amorphous IrSi, melt-quenched, atoms at rest by r²SCAN + Kubo-Greenwood on PBEsol geometries (remark: this method missed its lab check on glasses; the true value may be far higher, owing to localization; a learned potential made the glass) -> ρ(T → 0) 407 μΩ cm
CoSi2 [Fm-3m], random distribution of C on the Si sublattice, 4% of Si sites, equivalent to 2.9 per 100 total lattice sites, no thermal vibrations, isotropic average by r²SCAN + Kubo-Greenwood on PBEsol geometries (remark: not checked against measurements; many defects may have changed form on relaxing) -> residual (zero-temperature) resistivity 81.4 μΩ cm, specific residual resistivity of the defects ρ0/c 28 μΩ cm per % of sites
NbSi2 [P6222], randomly placed interstitial O atoms, 3.2 per 100 lattice sites, atoms at rest, averaged over directions by PBEsol + Kubo-Greenwood (remark: not checked against measurements) -> residual (zero-temperature) resistivity 113 μΩ cm, specific residual resistivity of the defects ρ0/c 36 μΩ cm per % of sites
Mo2N [I41/amd], random distribution of Si on the Mo sublattice, 5% of Mo sites, equivalent to 3.1 per 100 total lattice sites, no thermal vibrations, isotropic average by PBEsol + Kubo-Greenwood (remark: not checked against measurements; the perfect host distorts too; even the perfect host changes shape in PBEsol, so it may not keep this structure) -> residual (zero-temperature) resistivity 78.0 μΩ cm, specific residual resistivity of the defects ρ0/c 25 μΩ cm per % of sites
W2N [I41/amd], randomly placed N vacancies, 6.2 per 100 lattice sites, or 19% of the N sites, atoms at rest, averaged over directions by PBEsol + Kubo-Greenwood (remark: not checked against measurements) -> residual (zero-temperature) resistivity 66.6 μΩ cm, specific residual resistivity of the defects ρ0/c 11 μΩ cm per % of sites
ZrN [Fm-3m], random vacancies on the Zr sublattice, 6% of Zr sites, equivalent to 2.9 per 100 total lattice sites, no thermal vibrations, isotropic average by LDA + Kubo-Greenwood on PBEsol geometries (remark: not checked against measurements) -> residual (zero-temperature) resistivity 17.7 μΩ cm, specific residual resistivity of the defects ρ0/c 6.1 μΩ cm per % of sites
WSi2 [I4/mmm], random vacancies on the W sublattice, 17% of W sites, equivalent to 5.8 per 100 total lattice sites, no thermal vibrations, isotropic average by LDA + Kubo-Greenwood on PBEsol geometries (remark: not checked against measurements; the cells have too few levels near the Fermi level for a sure extrapolation; the true value may be far higher, owing to localization; the host has few or slow carriers, so it may be off severalfold) -> residual (zero-temperature) resistivity 661 μΩ cm, specific residual resistivity of the defects ρ0/c 110 μΩ cm per % of sites
amorphous-phase Ti80Si20, melt-quenched, frozen ions by PBEsol + Kubo-Greenwood (remark: the same calculation in r2SCAN missed its lab check on glasses; a learned potential made the glass) -> ρ(T → 0) 171 μΩ cm
Pd2Si [P-62m], chemical (antisite) disorder, S_LRO = 0.50, versus 1 for the ordered crystal and 0 for random site occupancy, static ions, orientational average by LDA + Kubo-Greenwood on PBEsol geometries (remark: not checked against measurements; part may come from the host's own distortion; the lattice partly rebuilt itself on relaxing; a cell changed shape, which a film might not allow) -> residual (zero-temperature) resistivity 147 μΩ cm
Cu [Fm-3m], randomly placed Al atoms on Cu sites, 2.9 per 100 lattice sites, atoms at rest, averaged over directions by LDA + Kubo-Greenwood on PBEsol geometries (remark: not checked against measurements) -> residual (zero-temperature) resistivity 2.7 μΩ cm, specific residual resistivity of the defects ρ0/c 0.94 μΩ cm per % of sites
amorphous-phase Ir65N35, melt-quenched, frozen ions by PBEsol + Kubo-Greenwood (remark: the same calculation in r2SCAN missed its lab check on glasses; some light atoms bonded to each other; partly a metal with trapped N2 molecules; its elements have begun to separate, so it may depend on the cell's size; not fully relaxed; a learned potential made the glass) -> ρ(T → 0) 161 μΩ cm
Al2Ti [Cmmm], randomly placed Al vacancies, 6.2 per 100 lattice sites, or 9% of the Al sites, atoms at rest, averaged over directions by r²SCAN + Kubo-Greenwood on PBEsol geometries (remark: not checked against measurements) -> residual (zero-temperature) resistivity 94.1 μΩ cm, specific residual resistivity of the defects ρ0/c 15 μΩ cm per % of sites
Mo3Si [Pm-3n], antisite disorder, long-range order parameter 0.89, where 1 is ordered and 0 random, atoms at rest, averaged over directions by PBEsol + Kubo-Greenwood (remark: not checked against measurements) -> residual (zero-temperature) resistivity 68.7 μΩ cm
Ta2N [P-3m1], random distribution of Al on the Ta sublattice, 18% of Ta sites, equivalent to 12.1 per 100 total lattice sites, no thermal vibrations, isotropic average by r²SCAN + Kubo-Greenwood on PBEsol geometries (remark: not checked against measurements) -> residual (zero-temperature) resistivity 96.4 μΩ cm, specific residual resistivity of the defects ρ0/c 8.0 μΩ cm per % of sites
amorphous-phase Ti54Si36N10, melt-quenched, frozen ions by PBEsol + Kubo-Greenwood (remark: the same calculation in r2SCAN missed its lab check on glasses; a learned potential made the glass) -> ρ(T → 0) 207 μΩ cm
Al3Ti [I4/mmm], antisite disorder, D022 structure, long-range order parameter 0.89, where 1 is ordered and 0 random, atoms at rest, averaged over directions by PBEsol + Kubo-Greenwood (remark: not checked against measurements) -> residual (zero-temperature) resistivity 104 μΩ cm